Computed values

We ran r2SCAN meta-GGA on Li on Ta's site in Ta5N6 (space group P63/mcm) (the lowest of the inequivalent sites) (remark: not checked against measurements; the ideal crystal is unstable in this method) and found that its heat of solution of lithium (references: bulk Li and bulk Ta) is -1.77 eV.

We ran rev-vdW-DF2//r2SCAN+rVV10 on the ligand transfer F* + HCl → Cl* + HF, which hands Cl to a top Sc atom (originally bonded to 5 F) on fivefold site on the (100) surface of ScF3 (1.62 nm² surface cell) (remark: not checked against measurements) and found that its ΔE of the deepest bound state found vs. the separated reactants is -1.08 eV and its reaction energy from the most strongly bound state found to the separated products is 1.22 eV.

When the reaction Co(NH3)* + NH3(g) → Co(NH3)2* at the added Co atom (originally bonded to 4 Cl) on CoCl2(10-14) with an extra CoCl2 formula unit (1.49 nm² surface cell) is calculated with RPBE//r2SCAN+rVV10 (remark: not checked against measurements; its electronic state is in doubt), the ΔE_uptake of the ligand is -0.20 eV.

We ran r2SCAN ΔSCF on an O atom (neighbours Ga at 1.89 Å (which has 4 O), Ga at 1.94 Å (5 O), Ga at 1.95 Å (4 O); 3.29 Å from the defect) at an O vacancy (charge +2; the missing O was bonded to 1 In and 2 Ga; nearest metals Ga at 2.1 Å, Ga at 2.3 Å, In at 3.2 Å, In at 3.4 Å and Ga at 3.5 Å) in amorphous In-Ga-Zn oxide (In:Ga:Zn = 1:2:1) (remark: not checked against measurements; a learned potential made the glass; the structure isn't a minimum in HSE06; includes a lasting rearrangement of the glass; without the cell's charged background, about 0.2 eV higher per unit of positive charge) and found that its O 1s XPS binding energy shift vs. the mean over O atoms in the defect-free film is 0.85 eV.

We ran DLPNO-CCSD(T)/CBS//B3LYP-D4 plus ωB97M-V/SMD solvation on HF-mediated In–P bond scission in the InP model cluster In(OH)2(H2O)-PH2 in water (no added explicit waters, c(etchant) = 1 mol dm⁻³, path starting with coordination of the new group to the metal) (remark: this method missed its lab check; the metal has fewer neighbors than in many solids, so may react far more easily than its film; the metal may hold too few waters; ωB97M-V's barriers on metals are below measured ones) and found that its log10 of the reaction rate per bond in 1/s from the Eyring equation at 25 °C with 1 M etchant is -6.8.

When the reaction O-H* + O-HfCl3* → (O)2HfCl2* + HCl (later ligand exchange; following O-H* + HfCl4 → O-HfCl3* + HCl; the grafted Hf is bonded to one O and one OH of the surface) on amorphous HfO2 with 6.7 OH groups per square nanometer (1.19 nm² surface cell) is calculated with r2SCAN+rVV10 (remark: not checked against measurements; one patch of a glass that a learned potential made), the reaction energy to separated products at the most favourable site found is 0.97 eV.

We ran binary-encounter-Bethe (BEB) theory on G0W0 levels//ωB97X-D3(BJ) on gaseous NbMe2 (name: dimethylniobium) (remark: not checked against measurements) and found that its peak total electron-impact ionisation cross-section is 14.0 Å² and its electron energy E_max at peak ionization cross section is 63 eV.

We ran PBEsol on HSE06 geometries on interstitial Ag in 4H-SiC (space group P63mc) (4H polytype, charge 0, spin 1/2, about Cs symmetry, nucleus: Si with 4 C at 1.85 to 1.91 Å and 1 Si at 2.44 Å, 2.44 Å from the atom with the most spin) (remark: this charge is never the stable one) and found that its Voronoi spin population of the atom is 0.043 electrons.

When the elementary step SiH2Cl2* → SiHCl2* + H* on the Ni/Si-terminated NiSi(111) surface precovered by 1.3 iPr-amd nm⁻² (1.54 nm² cell, iPr-amd: N,N'-diisopropylacetamidinate) is calculated with harmonic transition-state theory on optB88-vdW//rev-vdW-DF2 (remark: the same calculation in rev-vdW-DF2 missed its lab check on clean surfaces' barriers; the saddle is mainly another motion than the bond's breaking), the log10 k_fwd (s⁻¹) at 200 °C is 9.4, the log10 k_fwd (s⁻¹) at 300 °C is 9.8, the log10 k_fwd (s⁻¹) at 400 °C is 10.0, the log₁₀(k_−1/s⁻¹), reverse step, per site with θ = 1 for each reacting adsorbate, T = 300 °C is 1.7 and the log10(reaction probability per collision from the gas) at 300 °C, site blocking by the layer ignored is -0.6.

When the reaction O-H* + GaCl3 → O-GaCl2* + HCl (first ligand exchange) on α-cristobalite SiO2(101) with 4.9 single silanols per nm² (1.63 nm² cell) is calculated with r2SCAN+rVV10, the pre-reaction HOMO level of the slab relative to E_vac is -8.31 eV, the energy of the slab's lowest unoccupied state relative to the vacuum level before reaction is -1.59 eV and the change in outward dipole moment per cell from the initial surface to the transition state is -0.48 e Å.

We ran ωB97M-V//ωB97X-D3(BJ) on the gas-phase ligand-exchange reaction SiCl3CH2CH3 + Zn(C2H5)2 → SiCl2(CH2CH3)2 + Zn(C2H5)Cl and found that its Eckart transmission coefficient for the highest-energy transition state at 100 °C is 1, its Eckart transmission coefficient for the highest-energy transition state at 200 °C is 1, its Eckart transmission coefficient for the highest-energy transition state at 300 °C is 1 and its Eckart transmission coefficient for the highest-energy transition state at 400 °C is 1.

When one adsorbed Zr atom on an Ru(0001) substrate is calculated with DFT (PBEsol) (remark: the same calculation in r2SCAN+rVV10 missed its lab check on metal adatoms), the adsorption energy referenced to the isolated gas-phase atom (negative if bound) is -7.839 eV.

We ran rev-vdW-DF2//r2SCAN+rVV10 on adsorbed SiHCl3 on clean GaN(10-10) (adsorbed as the whole molecule, 1.01 per square nanometre) (remark: not checked against measurements; at best metastable, as a reacted form is lower in r2SCAN+rVV10) and found that its adsorption energy (negative if bound) is -0.60 eV.

We ran HSE06 hybrid DFT on Mg on C's site next to S on C's site in C (space group Fd-3m) (in its lowest form at each charge) (remark: the spin is unsure) and found that its ΔE_form at ε_vol = -1.5% (hydrostatic), q = +2, EF at VBM is 732 meV, its ΔE_form at ε_vol = +1.5% (hydrostatic), q = +2, EF at VBM is -720 meV, its formation energy shift for q = +2 at EF = EV under -2% in-plane biaxial strain on (001), energetically preferred orientation is 1948 meV, its formation energy shift for q = +2 at EF = EV under +2% in-plane biaxial strain on (001), energetically preferred orientation is -1256 meV, its ΔE_form (-1% strain, uniaxial stress ∥ [110], q = +2, EF at VBM, most stable orientation) is 419 meV and its ΔE_form (+1% strain, uniaxial stress ∥ [110], q = +2, EF at VBM, most stable orientation) is -397 meV.

We ran TASK on interstitial oxygen near the interface between amorphous Al2O3 and the underlying amorphous InGaZnO4 (4.1 Å into the amorphous InGaZnO4 from interface 2, bonded to 1 Ga + 1 O + 1 Zn at charge 0, bonded to 1 Al + 2 In + 1 Zn at charge -2) (remark: one site in one model; a metastable level in HSE06; not converged with the cell's size; its depth differs with its charge; the same calculation in HSE06 missed its lab check) and found that its ε(0/-1) − E_VBM, a-InGaZnO4 is 0.44 eV.

When the complex formed by interstitial H and substitutional S in c-Si (charge 0, spin 1/2, about C3v symmetry, nucleus: Si with 1 H at 1.52 Å and 3 Si at 2.33 Å, 4.53 Å from the atom with the most spin) is calculated with DD-PBE0 on HSE06 geometries (remark: the cell is far too small for this state; the isotropic part lacks core polarization), the isotropic hyperfine constant a(²⁹Si) is -31.5 MHz and the axial component b of the ²⁹Si hyperfine tensor (A∥ = a + 2b) is -0.22 MHz.

When substitutional Sc on the Hf site in hafnium zirconium oxide HfZrO4 (space group Pc, no. 7) (polar orthorhombic phase, Hf and Zr in alternate (001) planes, charge 0, spin 1/2, about C1 symmetry, nucleus: O with 2 Zr at 2.11 to 2.22 Å, 1 Hf at 2.12 Å and 1 Sc at 2.32 Å, 2.77 Å from the atom with the most spin) is calculated with HSE06 hybrid DFT (remark: a lower, rearranged state exists), the oxygen-17 hyperfine interaction tensor eigenvalue closest to zero is -0.28 MHz, the ¹⁷O principal hyperfine coupling constant (middle by magnitude) is -0.38 MHz, the ¹⁷O principal hyperfine coupling constant (largest in magnitude) is -12.6 MHz and the A_iso^core(¹⁷O) is 3.17 MHz.

When Mo on Al's site in alpha-Al2O3 (space group R-3c) (charge +1, spin 1, about C1 symmetry, nucleus: Al with 6 O at 1.85 to 1.97 Å, 3.28 Å from the atom with the most spin) is calculated with PBEsol on HSE06 geometries (remark: the isotropic part lacks core polarization), the ²⁷Al isotropic hyperfine coupling constant is 12.5 MHz and the ²⁷Al dipolar hyperfine coupling b (A∥ = a_iso + 2b) is 1.05 MHz.

We ran HSE06 hybrid DFT on substitutional N on the As site in Al8SbAs7 (space group F-43m, no. 216) (ordered alloy, 24g site, 4 Al neighbours at a mean 2.47 Å) and found that its nearest-neighbour distance dNN of N (neighbour: Al), charge 0 is 2.02 Å and its magnitude of the N displacement from its lattice site for defect charge 0 is 0.01 Å.

When a C atom (in C5H7O2; bonded to O and 2 C; one of 2 alike) of reacted acetylacetone (enol) (split into C5H7O2 (on Y) and H (on O)) on (111) facet of Y2O3 in the bixbyite structure, hydroxylated to 3.1 bridging OH per nm² (adsorbate coverage of 0.52 per nm²) is calculated with r2SCAN on r2SCAN+rVV10 geometries (remark: other products may be lower), the initial-state Bader charge of C (no core hole) is 0.78 e.

When substitutional Ru on the Ge site in tetragonal GeO2 (charge 0, spin 1, about D2h symmetry, nucleus: Ru with 6 O at 1.95 Å, part of the defect and with the most spin) is calculated with HSE06 hybrid DFT (remark: transition-metal guests' couplings missed their lab check; the orbital term is left out, and may be large), the smallest-magnitude principal value of the ¹⁰¹Ru hyperfine tensor is 41.3 MHz, the ¹⁰¹Ru A-tensor eigenvalue with the second-largest absolute value is 97.6 MHz, the principal ¹⁰¹Ru hyperfine coupling constant (largest in magnitude) is 98.4 MHz and the core-polarization part of the isotropic ¹⁰¹Ru hyperfine coupling is 21.3 MHz.

We ran HSE06-D3(BJ)//r2SCAN+rVV10 on the ligand transfer F* + Ga(NMe2)3 → NMe2* + GaF(NMe2)2, which hands NMe2 to a top Zr atom (originally bonded to 6 F) on (100)-oriented β-ZrF4 surface (1.54 nm² surface cell) (remark: not checked against measurements) and found that its adsorption energy before reaction (negative if bound) is -1.79 eV, its energy of reaction between the separated reactants and the separated products is -0.12 eV, its reaction energy from the separated reactants to the adsorbed products, before desorption is -1.23 eV and its desorption energy (E_des) of the gas-phase product is 1.10 eV.

We ran ωB97X-D3(BJ) on the gas-phase conversion of B(CH3)3 to B(CH3)2(NHNH2) via protonolysis by N2H4 with release of CH4 and found that its distance between the newly bonded B and N atoms in the first product is 1.40 Å, its Mayer bond index for the B-N bond formed in the first product is 1.46, its B Hirshfeld charge (first product) is 0.17 e, its distance between the newly bonded H and C atoms in the second product is 1.10 Å and its second-product Mayer bond order for the newly created H–C bond is 1.00.

When the complex formed by P on the In site and substitutional Cd on the In site in zinc-blende InP (charge -1, C1 symmetry, local vibrational mode: the 2nd highest of 10) is calculated with PBEsol at r2SCAN's lattice, the vibrational wavenumber in the harmonic approximation using a cell with 64 sites and a single k point is 381 cm⁻¹.